{"formula": "trigonal Sc3ZrSn2N2", "sg": "P3m1", "xc": "DFT (r2SCAN)", "ε″ (interband, 0.5 eV)": 69, "ε″ (interband, 0.75 eV)": 40, "ε″ (interband, 1 eV)": 25, "ε″ (interband, 1.25 eV)": 22, "ε″ (interband, 1.5 eV)": 18, "ε″ (interband, 2 eV)": 17}
{"formula": "TaPd2Pt5", "sg": "I4/mmm", "xc": "DFT (r2SCAN)", "ε″ (interband, 0.5 eV)": 94, "ε″ (interband, 0.75 eV)": 76, "ε″ (interband, 1 eV)": 67, "ε″ (interband, 1.25 eV)": 53, "ε″ (interband, 1.5 eV)": 53, "ε″ (interband, 2 eV)": 26}
{"formula": "ScMnFeSi2", "sg": "I-4m2", "xc": "DFT (r2SCAN)", "ε″ (interband, 0.5 eV)": 35, "ε″ (interband, 0.75 eV)": 41, "ε″ (interband, 1 eV)": 37, "ε″ (interband, 1.25 eV)": 28, "ε″ (interband, 1.5 eV)": 24, "ε″ (interband, 2 eV)": 17}
{"formula": "hexagonal SrZn6Ga4", "sg": "P-6m2", "xc": "DFT (r2SCAN)", "ε″ (interband, 0.5 eV)": 123, "ε″ (interband, 0.75 eV)": 70, "ε″ (interband, 1 eV)": 80, "ε″ (interband, 1.25 eV)": 60, "ε″ (interband, 1.5 eV)": 70, "ε″ (interband, 2 eV)": 31}
{"formula": "hexagonal La3Ir2CuIn3", "sg": "P-62m", "xc": "DFT (r2SCAN)", "ε″ (interband, 3 eV)": 15, "ε″ (interband, 5 eV)": 7.7}
{"formula": "orthorhombic Ru2PtGa3", "sg": "Cmmm", "xc": "DFT (r2SCAN)", "ε″ (interband, 0.5 eV)": 27, "ε″ (interband, 0.75 eV)": 23, "ε″ (interband, 1 eV)": 21, "ε″ (interband, 1.25 eV)": 16, "ε″ (interband, 1.5 eV)": 15, "ε″ (interband, 2 eV)": 17}
{"formula": "orthorhombic MgNi2H3", "sg": "Cmce", "xc": "DFT (r2SCAN)", "ε″ (interband, 3 eV)": 11, "ε″ (interband, 5 eV)": 6.6}
{"formula": "tetragonal Ti10PdSb5", "sg": "I422", "xc": "DFT (r2SCAN)", "ε″ (interband, 3 eV)": 14, "ε″ (interband, 5 eV)": 9.9}